Computed values

Formula	System	Functional	Remark	Result
Q³ α-cristobalite SiO₂(101) surface (4.9 SiOH nm⁻²)	band of the Si-O stretch of OH bonded to Hf and Si (one mode per cell) at the reacting site after the step O-HfBr3* + H → O-HfBr2* + HBr (earlier: HfBr4 binds at O-H and loses Br as HBr), 1.6 nm² per periodic cell	PBEsol	the product may have lower forms	mean length of the bonds involved in the stretch 1.692 Å
bare ruthenium (0001) substrate	band of the C-H stretch of CH bonded to two C and Ru (the lower in wavenumber of 2 such; one mode per cell) at the reacting site after the step Cu(acac)2 → Cu(acac)* + acac*, 1.0 nm² per periodic cell	r²SCAN+rVV10	the product may have lower forms	mean length of the bonds involved in the stretch 1.091 Å; bond-projected interatomic force constant in Cartesian coordinates 30.3 eV/Å²
otherwise hydrogen-terminated Si(110) surface	band of the Ge-Si stretch of SiH bonded to two Cl and Ge (one mode per cell) at the reacting site after the step SiHCl3(g) → SiHCl2* + Cl* (at two bonded surface atoms (bare Ge and bare Ge)), 1.3 nm² per periodic cell	r²SCAN+rVV10	the product may have lower forms	mean length of the bonds involved in the stretch 2.403 Å; bond-projected interatomic force constant in Cartesian coordinates 7.8 eV/Å²; contribution of the assigned motion to the band 67 %
β-Si₃N₄(10-10) surface terminated with 4.5 NH₂ and 4.5 NH per nm²	band of the symmetric C-H stretch of CH3 bonded to Si (3 modes per cell) at the reacting site after the step N-H* + SiMe3(NMe2) → N-SiMe3* + HNMe2, 1.3 nm² per periodic cell	rev-vdW-DF2	the product may have lower forms	mean length of the bonds involved in the stretch 1.104 Å
amorphous InGaZnO4 with 6.9 OH per nm²	band of the Hf-O stretch of OH bonded to Ga and Hf (one mode per cell) at the reacting site after the step O-HfCl3* + H2O → O-HfCl2(OH)* + HCl (earlier: HfCl4 binds at O-H and loses Cl as HCl), 1.2 nm² cell	r²SCAN+rVV10	one small patch, and a learned potential made the glass; other bonds also changed, which the equation doesn't show; the product may have lower forms	mean length of the bonds involved in the stretch 2.118 Å; bond-projected interatomic force constant in Cartesian coordinates 7.0 eV/Å²; contribution of the assigned motion to the band 49 %
bare molybdenum (110) substrate	band of the symmetric Mo-C stretch of C bonded to three Mo, O and Ru (mixed with the skeletal bend at C bonded to three Mo, O and Ru; symmetric Ru-C stretch of C bonded to three Mo, O and Ru; the higher in wavenumber of 2 such; one mode per cell) at the reacting site after the step Ru(dmbd)(CO)3 → Ru(dmbd)(CO)2* + CO* (dmbd = 2,3-dimethylbutadiene), 1.1 nm² per periodic cell	PBEsol	the product may have lower forms	mean length of the bonds involved in the stretch 2.196 Å
hydroxylated monoclinic HfO2(-111), with 2.3 terminal OH and 2.3 bridging OH per nm²	band of the symmetric C-H stretch of CH3 bonded to Al (one mode per cell) at the reacting site after the step O-H* + AlMe3 → O-AlMe2* + CH4, 1.3 nm² cell	rev-vdW-DF2	the product may have lower forms	mean length of the bonds involved in the stretch 1.105 Å